r²SCAN gives rock salt CdS (Fm-3m, #225) a signed distance to the hull of all other phases (positive above) of 80 meV atom⁻¹.
r2SCAN, for the best-conducting or the mean polarisation gives Ho5CuBi3 (P63/mcm) (wavelength: 633, thickness: 10) (remark: above a zero of ε1 at 1.43 eV that is too damped to count) a lowest plasmon energy (best-conducting or mean polarization) of 14.73 eV.